First-principles data

Calculations on Rb3NaO12 in I-42m, #121 with PBE yield a ΔE_mix vs. I4/mcm NaO3 and I4/mcm RbO3 of 3.619 meV/atom.